Computed values

With r²SCAN + defect scattering theory, we obtain for the rearranged defect that started as Cl on the Al site in cubic lithium aluminide in Fd-3m (remark: not checked against measurements; a host atom left its site as it relaxed) a residual resistivity per atomic percent in the dilute limit of 146 μΩ cm per at.%. With r²SCAN + defect scattering theory, we obtain for a complex of interstitial nitrogen and a missing aluminum atom in trigonal Cu2Al3 in P-3m1 (V_Al on the 1a site) (remark: not checked against measurements; only metastable, as the same atoms are lower as a pair) a direction-averaged residual resistivity per atomic percent in the dilute limit of 36.0 μΩ cm per at.%, a dilute-limit defect resistivity per at.% for current along a of 32.2 μΩ cm per at.% and a specific residual resistivity along the c axis (dilute limit) of 43.4 μΩ cm per at.%. Calculations on a complex of interstitial oxygen and a missing silicon atom in rhombohedral calcium disilicide in R-3m (V_Si on 6c, nearest neighbor of the site Si at 2.38 Å) with LAK + defect scattering theory (remark: not checked against measurements) yield a direction-averaged residual resistivity per atomic percent in the dilute limit of 123 μΩ cm per at.%. Calculations on Sn on Si's site near Si on Co's site in CoSi2 in Fm-3m with r²SCAN + defect scattering theory (remark: not checked against measurements) yield a residual resistivity per atomic percent in the dilute limit of 8.00 μΩ cm per at.%. With LAK + defect scattering theory, we obtain for a complex of interstitial oxygen and a missing aluminum atom in cubic zirconium trialuminide in Pm-3m (remark: not checked against measurements; probably only metastable against splitting into two defects) a residual resistivity per atomic percent in the dilute limit of 15.2 μΩ cm per at.%.